Simulation summary

According to r2SCAN ΔSCF, beryllium at the indium position adjacent to silicon at the indium position (BeIn–SiIn) in indium(III) phosphide (InP) (charge 0, atom: Si with 4 P at 2.30 to 2.31 Å, part of the defect) (remark: such values missed their lab check; one k-point can split like atoms by about 0.3 eV; the frozen core may make Si's shifts 10 to 20% too large) has a ΔE_B(Si 2p) relative to Si_In (q = +1) of -0.27 eV, a Si 2p initial-state CLS vs. Si_In (q = +1) of -0.27 eV and a final-state component of the Si 2p CLS (vs. Si_In with q = +1) of 0.00 eV.
According to DFT (r2SCAN), an O atom (bonded to 3 Ga; 2.53 Å from the defect) at an O vacancy holding one H (charge -1; as H on metal; the missing O was bonded to 3 Ga; nearest metals Ga at 1.6 Å, Ga at 1.8 Å, Ga at 2.5 Å, Ga at 3.4 Å and Ga at 3.6 Å) in amorphous In-Ga oxide (In:Ga = 1:5) (remark: not checked against measurements; a learned potential made the glass; metals trap two of the electrons, and in HSE06 such forms are almost never as stable as charge +1; without the cell's charged background, about 0.2 eV higher per unit of positive charge; with the core hole its sign may differ) has an O 1s binding energy shift without final-state effects, relative to the O average in the defect-free film of -0.10 eV and an O 1s BE shift (initial state only, same atom, defective minus pristine) of -0.25 eV.
According to HSE06 on r2SCAN+rVV10 geometries, La,Ta-codoped polar orthorhombic HfO₂ (Pca2₁) with 6.25% La and 6.25% Ta on the cation sites ((001)-oriented film at -2% epitaxial strain, biaxial, one Hf₂₈La₂Ta₂O₆₄ special quasirandom structure, uniform switching in which polar layers become spacers and vice versa) has a calculated band gap (at the transition state) of 5.45 eV.
At the r2SCAN+rVV10 level, the band of the bend of OH bonded to Si (mixed with the Si-O stretch of OH bonded to Si; motion of the slab's own bonds; the lower in wavenumber of 2 such; one mode per cell) at the reacting site before the step Hf-O-H* + SiMe3(NMe2) → Hf-O-SiMe3* + HNMe2 (earlier: HfCl4 binds at O-H and loses Cl as HCl, then H2O replaces the grafted group's Cl with OH, releasing HCl (three times)) on α-cristobalite SiO2(101) with 4.9 single silanols per nm² (1.6 nm² cell) (remark: such values missed their lab check in r2SCAN+rVV10) shows a harmonic wavenumber of 985 1/cm.
At the DFT (PBEsol) level, the band of the symmetric C-H stretch of CH3 bonded to Si (3 modes per cell) at the reacting site after the step SiMe3(NMe2) → SiMe3* + NMe2* on bare Al(111) (1.1 nm² cell) (remark: such values missed their lab check in r2SCAN+rVV10; the product may have lower forms) shows a mean harmonic wavenumber weighted by IR intensity of 2930 1/cm.
According to DFT (r2SCAN), Ni at the coincidence interface of Mo(110) with Ru(0001) (one solute atom per 1.05 nm², matched at 15:16 surface cells, rotated by 24.7°, Ru strained by 3% and 0.9%) (remark: this method missed its lab check; an idealized interface, with no sites tried inside the Ru) has a Rice-Wang change in cleavage work per impurity atom (negative when embrittling), impurity left on the Mo side of the cleaved interface of -0.01 eV and a Δ(2γ_int), solute on the Mo fracture surface of 0.00 J/m².
According to r2SCAN with HSE06 band edges, interstitial ruthenium (Ruᵢ) in tungstic oxide (WO₃) (space group P2₁/c, no. 14) (Δμ_i = 0 for all elements, relative to the elemental phases) (remark: a lower state may be missing; an unsure finite-size correction; not checked against measurements) has a midgap formation energy of -2.08 eV and a ground-state defect charge for E_F − E_V = E_g/2 of 5 e.
At the optB88-vdW//rev-vdW-DF2 level, the dissociation of adsorbed HI into adsorbed H and I on Rh(111) with 11.9 preadsorbed F atoms per nm² (slab area 1.01 × 10⁻¹⁴ cm² per cell) (remark: the same calculation in rev-vdW-DF2 missed its lab check on clean surfaces' barriers; any barrier to entering the layer is left out; no saddle, as the path falls straight to the products) shows an apparent activation energy along the proposed path, relative to the reactant in the gas phase of -0.46 eV.
At the hybrid DFT (HSE06) level, a substitutional indium dopant adjacent to a substitutional tellurium dopant (InSi–TeSi) in silicon (Si) (charge 0, spin 1/2, about C3v symmetry, nucleus: Te with 3 Si at 2.60 to 2.61 Å and 1 In at 2.85 Å, part of the defect, 2.6 Å from the atom with the most spin) (remark: the cell is far too small for this state; the isotropic part lacks core polarization; in a test radical the isotropic part was over 25% off the all-electron value) shows a ¹²⁵Te principal hyperfine coupling of smallest magnitude of -2311 MHz, a second-largest-magnitude principal hyperfine constant of ¹²⁵Te of -2311 MHz and a tellurium-125 hyperfine principal value, largest by magnitude of -2405 MHz.
According to LAK on r2SCAN geometries, an O atom (bonded to 3 In; 3.39 Å from the defect) at an O vacancy holding two H (charge +2; as one H on metal and a hydroxyl; the missing O was bonded to 4 In; nearest metals In at 1.9 Å, In at 2.4 Å, In at 2.5 Å, In at 2.9 Å and Zn at 3.5 Å) in amorphous oxide of In and Zn in the atomic ratio 2:1 (remark: such values missed their lab check; a learned potential made the glass) has a ¹⁷O quadrupolar coupling constant C_Q of 4.98 MHz.
According to HSE06-D3(BJ)//r2SCAN+rVV10, the etch step *NH + HF(g) → F (held as an anion, near the surface but with no covalent bond to it) + *NH-H (HF splitting its H-F bond) on AlN(10-10) surface with one NH₂ on every surface Al atom and one H on every surface N atom (simulation box with 0.93 nm² in-plane area) (remark: not checked against measurements; other bonds change too) has a product energy minus the sum of the isolated reactant energies of -1.04 eV.
According to r2SCAN+rVV10, perovskite CaTiO3 with 3 Nd for Ca and 3 Al for Ti in 8 formula units (one quasi-random cell, stress-free, space group P1, pseudocubic axes a ≤ b ≤ c) (remark: not checked against measurements; the perovskite cell's tilts and polarity may come from its cation order) has an average bond angle at the anions bridging octahedra of 158.3 degrees and a maximum deviation of the cell angles from 90° of 0.2 degrees.
According to r2SCAN on r2SCAN+rVV10 geometries, an O atom (in C6H17HfN2O; bonded to H and Hf, and to La of the surface; accepting an H bond from O) of the adsorbed product of the step O-Hf(NEtMe)3* + H2O → O-Hf(NEtMe)2(OH)* + HNEtMe (earlier: Hf(NEtMe)4 binds at O-H and loses NEtMe as HNEtMe) on hydroxylated (0001) slab of hexagonal La₂O₃ (OH coverage: 10.0 nm⁻²) (θ = 0.83 nm⁻²) (remark: one of several forms of this termination; the surface is metastable, as it has a lower form; the product may have lower forms) has a net Bader charge of the oxygen atom in the ground state of -1.31 e.
At the r2SCAN ΔSCF on r2SCAN+rVV10 geometries level, an N atom (bonded to 2 C and Si, and to Zn of the surface) of intact adsorbed SiMe3(NMe2) on hydroxylated (0001) surface of wurtzite ZnO with 5.6 bridging OH groups per nm² (θ = 0.92 nm⁻²) (remark: not checked against measurements; the slab has an unscreened polarization field; a bond of the surface opens) shows a N 1s BE shift referenced to N attached to 2 C and one Si in TMSDMA vapor of -0.72 eV, a ΔBE_initial(N 1s) vs. N bonded to 2 C and Si in SiMe3(NMe2)(g) of 0.83 eV and a core-hole screening contribution to the N 1s BE shift with respect to N bonded to 2 C and one Si in the free Me3SiNMe2 molecule of -1.55 eV.
According to RPBE//rev-vdW-DF2, the reaction Cu(P(CH3)3)(Cp)* → Cu(P(CH3)3)* + (Cp)* on Al-terminated θ-CuAl2(001) precovered with 6.0 C2H5 per nm² (slab area 1.83 × 10⁻¹⁴ cm² per cell) (remark: the saddle has no imaginary mode on a rigid slab; the surface itself rearranges; the layer rearranges into a higher form than its reference, and a lower one may exist; the search may have missed a lower arrangement of the layer; getting through the layer probably has a higher barrier; it binds differently on the clean surface) has a ΔE_a,app (covered − clean), with gas-phase reference states of 5.12 eV.
According to DD-PBE0 on HSE06 geometries, zinc at the gallium position adjacent to the arsenic vacancy (ZnGa–VAs) in gallium(III) arsenide (GaAs) (charge -1, spin 1/2, about Cs symmetry, nucleus: Ga with 4 As at 2.45 to 2.46 Å, 4.14 Å from the atom with the most spin, mean of 2 alike) (remark: this charge is never the stable one; the isotropic part lacks core polarization) has a ⁶⁹Ga isotropic hyperfine coupling of 153 MHz and an axial hyperfine coupling constant b of ⁶⁹Ga (with A∥ = a + 2b) of 5.77 MHz.
At the DFT (r2SCAN) level, an O atom (bonded to 1 In, 1 Ga and 2 Zn; 3.53 Å from the defect) at interstitial H (charge -1; as H on metal; nearest metals Zn at 1.6 Å, Zn at 1.7 Å, Ga at 3.0 Å, Ga at 3.1 Å and Zn at 3.6 Å) in amorphous In-Ga-Zn oxide (In:Ga:Zn = 1:1:4) (remark: such values missed their lab check; a learned potential made the glass; usually not the lowest form at this charge) shows a ¹⁷O quadrupolar coupling constant C_Q of 3.49 MHz and an electric field gradient asymmetry parameter of 0.28.
According to RPBE, an ordered alloy with Bi on 1 of 16 Ge sites in germanium (Ge) (space group Fd-3m, no. 227) (charge-neutral Ge₁₅Bi cell with F-43m symmetry, under [111] uniaxial tensile stress, remaining stresses zero) has a true stress σ at a tensile strain of 1% of 0.63 GPa, a true stress σ at a tensile strain of 2.5% of 1.82 GPa, a true stress σ at a tensile strain of 5% of 3.75 GPa, a true stress σ at a tensile strain of 7.5% of 5.45 GPa, a true stress σ at a tensile strain of 10% of 6.86 GPa and a true stress σ at a tensile strain of 12.5% of 7.96 GPa.
At the r2SCAN+rVV10 level, the band of the scissor of NH2 bonded to Si (mixed with the scissor of NH2 bonded to Hf and Si; 3 modes per cell) at the reacting site after the step N-H* + HfCl4 → N-HfCl3* + HCl on amorphous Si3N4 with 4.3 NH2 and 4.3 NH per nm² (1.2 nm² cell) (remark: not checked against measurements; one small patch, and a learned potential made the glass; the product may have lower forms) shows an out-of-plane IR intensity per cell of 45 km/mol.
At the harmonic transition-state theory on RPBE//rev-vdW-DF2 level, SiH₂I₂(ads) → SiHI₂(ads) + H(ads) on C54 TiSi₂(111) (Si termination, CH₃CH(CH₃)O precoverage 4.4 nm⁻²) (slab area 1.36 × 10⁻¹⁴ cm² per cell) (remark: the layer has a lower arrangement that the search missed; the surface itself rearranges; counts from the reactant's rearranged layer; the top may be too high, as its layer is in a higher form than the reactant's; the search may have missed a lower arrangement of the layer) shows a log10 of the reactive sticking probability at 300 °C, assuming no blocking by the layer of -37.4.
At the hybrid DFT (HSE06) level, boron at the silicon position adjacent to titanium at the hafnium position (BSi–TiHf) in hafnium orthosilicate (HfSiO₄) (space group I4₁/amd, no. 141) (charge 0, spin 1/2, about Cs symmetry, nucleus: B with 3 O at 1.40 Å, part of the defect, 2.27 Å from the atom with the most spin) (remark: a lower, rearranged state exists; in a test radical the isotropic part was over 25% off the all-electron value) shows an a_iso(¹¹B) of -0.34 MHz and a ¹¹B anisotropic hyperfine constant b (A∥ = a + 2b) of 1.61 MHz.
According to r2SCAN on r2SCAN+rVV10 geometries, a Cl atom (bonded to Hf of the surface) of intact adsorbed SiH3Cl on hydroxylated monoclinic HfO₂(-111) surface (2.3 terminal OH/nm², 2.3 bridging OH/nm²) (θ = 0.76 nm⁻²) (remark: partly dissociated, with a bond stretched by over 18%; at best metastable, as a reacted form is lower) has a net Bader charge of the chlorine atom in the ground state of -0.70 e, a final-state partial charge on Cl from Bader analysis, including the charge of the core hole of 0.03 e and a number of electrons gained by the adsorbate on core-hole formation from Bader analysis, which overestimates the charge transfer of 0.22.
At the r2SCAN on r2SCAN+rVV10 geometries level, intact adsorbed W(CO)6 on bare, unpassivated (10-10) GaN (θ = 1.01 nm⁻²) (remark: at best metastable, as a reacted form is lower) shows a vacuum level (VL) shift due to the adsorbate, referenced to the adsorbate-free surface of -0.29 eV.
According to DFT (r2SCAN), rhenium at the iridium position (ReIr) in iridium dioxide (IrO₂) (space group P4₂/mnm, no. 136) has a partial charge on rhenium from Bader analysis of 2.61 e, a Re site moment, m(Re) of 1.08 μ_B, a defect relaxation volume of 1.4 Å^3 and a nearest Re–O separation of 1.93 Å.
According to hybrid DFT (HSE06), magnesium at the aluminum position adjacent to silicon at the aluminum position (MgAl–SiAl) in θ-aluminium oxide (lowest formation energy configuration for each q) (remark: the pair may not be bound; not checked against measurements) has a (0/2−) thermodynamic transition level above the valence band edge of 6.52 eV, a pressure coefficient of ε(0/-2) − E_V of 22 meV/GPa and a pressure coefficient of E_C − ε(0/-2) of 24 meV/GPa.
At the rev-vdW-DF2 level, Ni(EtCp)2 adsorbed on Ni/Si-terminated NiSi(111) precovered with 7.8 Ni per nm² (slab area 1.54 × 10⁻¹⁴ cm² per cell) (remark: this method missed its lab check on clean surfaces; an adsorbate's ring lies on the surface, and has nearly left its metal; it binds differently on the clean surface) shows an adsorption energy difference from the bare surface (positive if weaker) of -0.53 eV.
At the LAK ΔSCF on r2SCAN geometries level, an O atom (neighbours Ga at 1.80 Å (which has 4 O), Ga at 1.82 Å (3 O); 3.84 Å from the defect) at an O vacancy holding one H (charge -1; as H on metal; the missing O was bonded to 2 In, 1 Ga and 1 Zn; nearest metals Zn at 2.0 Å, Ga at 2.1 Å, In at 2.3 Å, In at 2.5 Å and In at 3.2 Å) in amorphous In-Ga-Zn oxide (In:Ga:Zn = 3:1:1) (remark: not checked against measurements; a learned potential made the glass; it may ionize in a larger cell; metals trap two of the electrons, and in HSE06 such forms are almost never as stable as charge +1; without the cell's charged background, about 0.2 eV higher per unit of positive charge) shows an oxygen 1s core-level binding energy minus its mean value in the film without defects of -0.91 eV.
According to hybrid DFT (HSE06), interstitial H near the interface of nitrided SiO2 on Si(110) (5.1 Å from interface 2 in a-SiO₂, bonded to 1 O for q = +1 and to 1 Si for q = -1) (remark: one site in one model; its depth differs with its charge) has a total spin magnetization in charge state -1 of 0.00 μ_B, a d(H–Si), shortest bond of the H atom, q = -1 of 1.482 Å and an IAO charge on the hydrogen atom (q = -1) of -0.21 e.
According to ωB97X-D3(BJ), the bimolecular gas-phase exchange RhCl₃ + Ga(CH₃)₃ → Rh(CH₃)Cl₂ + Ga(CH₃)₂Cl has a Rh–C internuclear separation for the new bond in the first-listed product of 2.01 Å, a Rh–C Mayer bond order in the first product (new bond) of 1.04, a Hirshfeld charge q(Rh) in the first product of 0.47 e, a distance between the newly bonded Ga and Cl atoms in the second product of 2.17 Å, a MBO(Ga–Cl) for the new bond in the second product of 1.04 and a Hirshfeld charge of the gallium atom in the second product of 0.53 e.
At the rev-vdW-DF2 level, the reaction Ni(CH3C(CH2)CH3)Cl* → NiCl* + CH3C(CH2)CH3* on Al-terminated Ni2Al3(10-11) (remark: this method missed its lab check) shows a barrier height from the adsorbed reactant to the transition state of 0.71 eV.
At the RPBE//rev-vdW-DF2 level, Ru(acac)2(CO)₂* → Ru(CH₃C(O)CHC(CH₂)O)(acac)(CO)₂* + H* on B-modified Ru(10-15) (B coverage 10.6 nm⁻²) (1.69 nm² cell, acac: acetylacetonate) (remark: the surface itself rearranges; the search may have missed a lower arrangement of the layer) shows a barrier height from the adsorbed reactant to the transition state of 0.67 eV.
According to DFT (r2SCAN), diffusion of the pair of substitutional S and a vacancy on Al sites along the coincidence interface of Al3Sc(111) with Si-terminated 3C-SiC(111) (matched at 4:13 surface cells, rotated by 13.9°, SiC strained by 4.1% and 4.1%) (remark: this method missed its lab check; an idealized interface; a lower path may exist) has a migration energy along [10-1] of 2.01 eV, a migration energy along [-12-1] of 2.01 eV, an excess migration barrier over bulk for the easiest direction of 0.61 eV and a migration barrier in the easiest direction minus the bulk's, plus the segregation energy of -1.67 eV.